Simulation summary

Q: What does DFT (LDA) give for Br substituting for Se in Hf4SnC2Se (space group P-6m2) (1 in 4) (remark: doubtful: it includes the strain energy of another functional's geometry)?
A: The ΔE_sub is 0.95 eV.

Task: estimate the DFT (LDA) result for In5Bi2Te (space group Fmm2).
Answer: DOS within ~0.4 eV of E_F 0.443 states/eV per atom